Calculated properties

NiScGe (Pnma)
functional: r2SCAN meta-GGA
minimum plasma frequency over all directions: 2.82 eV
ωp (maximum over directions): 4.45 eV
Drude plasma frequency for E ∥ a: 3.15 eV
ωp (E ∥ b): 4.45 eV
ωp (E ∥ c): 2.82 eV
rms Fermi velocity: 4.11 10⁵ m/s

CoLa2Sb4 (P-4m2)
functional: r2SCAN meta-GGA
minimum plasma frequency over all directions: 0.88 eV
ωp (maximum over directions): 4.49 eV
Drude plasma frequency for E ∥ a: 4.49 eV
ωp (E ∥ b): 4.49 eV
ωp (E ∥ c): 0.88 eV
rms Fermi velocity: 6.00 10⁵ m/s

Y3Ge3Si2 (Fdd2)
functional: r2SCAN meta-GGA
minimum plasma frequency over all directions: 1.99 eV
ωp (maximum over directions): 3.28 eV
Drude plasma frequency for E ∥ a: 2.35 eV
ωp (E ∥ b): 3.28 eV
ωp (E ∥ c): 1.99 eV
rms Fermi velocity: 3.85 10⁵ m/s

ScHf4TaGe4 (Pm)
functional: r2SCAN meta-GGA
minimum plasma frequency over all directions: 3.17 eV
ωp (maximum over directions): 3.52 eV
Drude plasma frequency for E ∥ a: 3.28 eV
ωp (E ∥ b): 3.52 eV
ωp (E ∥ c): 3.22 eV
rms Fermi velocity: 3.59 10⁵ m/s

InNi2PbO6 (R3)
functional: r2SCAN meta-GGA
minimum plasma frequency over all directions: 1.99 eV
ωp (maximum over directions): 2.30 eV
Drude plasma frequency for E ∥ a: 1.99 eV
ωp (E ∥ b): 1.99 eV
ωp (E ∥ c): 2.30 eV
rms Fermi velocity: 3.29 10⁵ m/s

Bi3Ba7O2 (I4/mmm)
functional: r2SCAN+rVV10
minimum plasma frequency over all directions: 1.14 eV
ωp (maximum over directions): 2.03 eV
Drude plasma frequency for E ∥ a: 2.03 eV
ωp (E ∥ b): 2.03 eV
ωp (E ∥ c): 1.14 eV
rms Fermi velocity: 3.26 10⁵ m/s

NbV2B4 (Immm)
functional: r2SCAN meta-GGA
minimum plasma frequency over all directions: 4.57 eV
ωp (maximum over directions): 5.26 eV
Drude plasma frequency for E ∥ a: 5.26 eV
ωp (E ∥ b): 4.57 eV
ωp (E ∥ c): 4.72 eV
rms Fermi velocity: 4.77 10⁵ m/s

In5Hg4Te (C2/m)
functional: r2SCAN+rVV10
minimum plasma frequency over all directions: 5.37 eV
ωp (maximum over directions): 6.56 eV
Drude plasma frequency for E ∥ a: 6.56 eV
ωp (E ∥ b): 6.50 eV
ωp (E ∥ c): 5.40 eV
rms Fermi velocity: 9.90 10⁵ m/s

NiSc2Ge (P2_1/m)
functional: DFT (PBEsol)
minimum plasma frequency over all directions: 0.91 eV
ωp (maximum over directions): 2.75 eV
Drude plasma frequency for E ∥ a: 1.29 eV
ωp (E ∥ b): 1.59 eV
ωp (E ∥ c): 2.75 eV
rms Fermi velocity: 3.14 10⁵ m/s

W2NiB2 (Immm)
functional: r2SCAN meta-GGA
minimum plasma frequency over all directions: 3.37 eV
ωp (maximum over directions): 3.56 eV
Drude plasma frequency for E ∥ a: 3.47 eV
ωp (E ∥ b): 3.56 eV
ωp (E ∥ c): 3.37 eV
rms Fermi velocity: 3.96 10⁵ m/s